{"formula": "ScPbSe₂", "sg": "P4/mmm", "xc": "PET-OMAD-S (machine-learned potential)", "energy of mixing from ScSe and PbSe in the Fm-3m structure [meV/atom]": 191.6}